First-principles data

Calculations on a V_Al (q = 0) center (site 3 of 3) in Al4Pt3TiY2 in P-4m2 (cell size N_atoms = 30) with r2SCAN yield an average outward relaxation of the first-neighbor shell around the defect of -0.218 angstrom and a maximum host-atom displacement Δr_max of 0.556 angstrom.

Calculations on an Au_Co center in CuCo2Si2 in P4/mbm (1 out of 12) with v2-sregTM yield a D(E) averaged from about 0.4 eV below to about 0.4 eV above EF of 0.338 states/eV per atom.

With LDA, we obtain for Zn4SeTe2S in Cm (remark: doubtful: it includes the strain energy of another functional's geometry) an enthalpy of mixing ΔH_mix from the Cm end members Zn4SeTe3 and Zn4SeS3 of 32.52 meV atom⁻¹.

Calculations on GaTaO4 in Pbcn with MACE-MPA-0 (machine-learned potential) yield a minimum optical phonon frequency ω_min at the Γ point (imaginary modes negative) of 79.88 cm-1.